Calculated properties

compound & space group & method & range-separation parameter [Å⁻¹] \\
\hline
ScGaN2 & Pna21, #33 & a fit to the RPA's screening (on r2SCAN's bands) & 1.39 \\
Ca3CdZnAs2S2 & P21/m, #11 & a fit to the RPA's screening (on r2SCAN's bands) & 1.24 \\
KTmZrSe4 & P2/c, #13 & a fit to the RPA's screening (on r2SCAN's bands) & 1.16 \\
CuAl3PN5 & C2221, #20 & a fit to the RPA's screening (on r2SCAN's bands) & 1.42 \\
Ga4As2O9 & P2/m & a fit to the RPA's screening (on r2SCAN's bands) & 1.36 \\
LiPtRhO4 & P2/m & a fit to the RPA's screening (on r2SCAN's bands) & 1.38 \\
chalcopyrite magnesium silicon arsenide & I-42d, #122 & a fit to the RPA's screening (on r2SCAN's bands) & 1.16 \\
Cu3Sc2AlO6 & P63/mcm, #193 & a fit to the RPA's screening (on r2SCAN's bands) & 1.37 \\
ScSbS3 & P21/m & a fit to the RPA's screening (on r2SCAN's bands) & 1.25 \\
InAlN2 & Pmc21, #26 & a fit to the RPA's screening (on r2SCAN's bands) & 1.37 \\
HgZn3Te4 & Pmn21, #31 & a fit to the RPA's screening (on r2SCAN's bands) & 1.16 \\
Cd6(OH)S5Cl & P21/m, #11 & a fit to the RPA's screening (on r2SCAN's bands) & 1.24 \\
RbAg2TaSe4 & I222, #23 & a fit to the RPA's screening (on r2SCAN's bands) & 1.19 \\
Li2HgSiO4 & Pmn21, #31 & a fit to the RPA's screening (on r2SCAN's bands) & 1.36 \\
Y3BiO6 & Ia-3 & a fit to the RPA's screening (on r2SCAN's bands) & 1.34 \\
Mg2Hg8SeS9 & P1, #1 & a fit to the RPA's screening (on r2SCAN's bands) & 1.25 \\
Li2Ca2MgSn2Te6 & R3m, #160 & a fit to the RPA's screening (on r2SCAN's bands) & 1.13 \\
tetragonal lanthanum orthovanadate & - & a fit to the RPA's screening (on r2SCAN's bands) & 1.35 \\
CdIn2GeN4 & I-42m & a fit to the RPA's screening (on r2SCAN's bands) & 1.35 \\
Ba2Bi2O5 & P21/c, #14 & a fit to the RPA's screening (on r2SCAN's bands) & 1.30 \\
Cu2BeSiTe4 & I-4, #82 & a fit to the RPA's screening (on r2SCAN's bands) & 1.20 \\
LiZnI3 & P1, #1 & a fit to the RPA's screening (on r2SCAN's bands) & 1.14 \\
GaAlTe2 & P-6m2, #187 & a fit to the RPA's screening (on r2SCAN's bands) & 1.14 \\
CuHgBeAlTe4 & I-4 & a fit to the RPA's screening (on r2SCAN's bands) & 1.18 \\
Mg16Ge10Si6AsN31 & P1, #1 & a fit to the RPA's screening (on r2SCAN's bands) & 1.35 \\
Rb2SnTe5 & I4/mcm & a fit to the RPA's screening (on r2SCAN's bands) & 1.10 \\
MgZn4Te5 & I-4, #82 & a fit to the RPA's screening (on r2SCAN's bands) & 1.15 \\
sodium aluminum dioxide & Pna21, #33 & a fit to the RPA's screening (on r2SCAN's bands) & 1.33 \\
BaZrN2 & Pna21, #33 & a fit to the RPA's screening (on r2SCAN's bands) & 1.29 \\
NaBa4Lu3H6O6 & R-3, #148 & a fit to the RPA's screening (on r2SCAN's bands) & 1.31 \\
Li4Sr2YAlSiN6 & Cm, #8 & a fit to the RPA's screening (on r2SCAN's bands) & 1.34 \\
alpha-LiSiON & - & a fit to the RPA's screening (on r2SCAN's bands) & 1.40 \\